cubic Ba2CePtO6 (Fm-3m, #225)
functional: r²SCAN
net magnetic moment μ: 0.00 μB/atom